Computed values

LuSH [P-6m2] by PET-OMat-S (machine-learned potential) → formation energy -1.52 eV/atom
Al5P4As [I-4m2] by PET-OMAD-S (machine-learned potential) → formation energy -0.54 eV/atom
Ba4MgIn [P4/mmm] by DFT-HSE06 → formation energy -0.21 eV/atom
GaB3P4 [Cm] by DFT-r2SCAN → formation energy -0.27 eV/atom
Mo2SnS2Se4 [P3m1] by r2SCAN+rVV10 → formation energy -0.55 eV/atom
Rh2CuGe [Fm-3m] by DFT (LDA) → formation energy -0.39 eV/atom
Al2SiTe [I-42d] by DFT-PBEsol → formation energy -0.09 eV/atom
Rb2InGaH4 [Amm2] by DFT-PBEsol → formation energy -0.20 eV/atom
Ba3Sr3S2Se4 [C2] by MACE-MPA-0+D3(BJ) (machine-learned potential) → formation energy -2.15 eV/atom
Ba2TiSnO6 [Amm2] by DFT-PBEsol → formation energy -2.80 eV/atom
Sr2TiAlO6 [Fm-3m] by DFT (LDA) → formation energy -3.33 eV/atom
RbAgS [P63/mmc] by PET-OMAD-S (machine-learned potential) → formation energy -0.65 eV/atom
KSnH [Ama2] by PET-OMAD-S (machine-learned potential) → formation energy -0.22 eV/atom
Cd2OTe [I-42d] by DFT-r2SCAN → formation energy -0.79 eV/atom
SrMg2H6 [P-31m] by PET-OMat-S+D3(BJ) (machine-learned potential) → formation energy -0.36 eV/atom
CsIrSe2 [P63/mmc] by PET-MAD-S 1.6 (machine-learned potential) → formation energy -0.70 eV/atom
Ti2Ta2C3 [C2/m] by DFT-PBEsol → formation energy -0.86 eV/atom
NiAgCu3Al2 [Cm] by MACE-MPA-0 (machine-learned potential) → formation energy -0.19 eV/atom
VPt5 [Cmmm] by LAK (remark: doubtful: it includes the strain energy of another functional's geometry) → formation energy -0.37 eV/atom
Ti3Bi [Pm-3n] by DFT-r2SCAN → formation energy -0.16 eV/atom
Ca3Be2Cu2As4 [P-3m1] by PET-OMAD-S (machine-learned potential) → formation energy -0.72 eV/atom
W2SnSe3S2Te [Cm] by DFT-r2SCAN (remark: doubtful: it includes the strain energy of another functional's geometry) → formation energy -0.35 eV/atom
Zr2VC2N [I4/mmm] by DFT-r2SCAN → formation energy -1.03 eV/atom
Rh5Au [P4/mmm] by DFT-r2SCAN → formation energy 0.07 eV/atom
HfMo2N2 [Immm] by PET-MAD-S 1.6 (machine-learned potential) → formation energy -0.78 eV/atom
InGa2As3 [C222] by DFT-HSE06 (remark: doubtful: it includes the strain energy of another functional's geometry) → formation energy -0.41 eV/atom
TiMo2Al [Ama2] by PET-MAD-S 1.6 (machine-learned potential) → formation energy -0.30 eV/atom
Pt3Au2 [P-3m1] by DFT (LDA) (remark: doubtful: it includes the strain energy of another functional's geometry) → formation energy 0.07 eV/atom
ZnLaPt [P4/nmm] by DFT-PBEsol → formation energy -0.80 eV/atom
Mg3Zn4Se7 [R3m] by DFT (LDA) (remark: doubtful: it includes the strain energy of another functional's geometry) → formation energy -0.87 eV/atom
ordered In0.2Al0.8P [R3m] by BLYP+D3(BJ) → formation energy -0.66 eV/atom
GaGe2Sb [I-42d] by DFT-r2SCAN → formation energy -0.01 eV/atom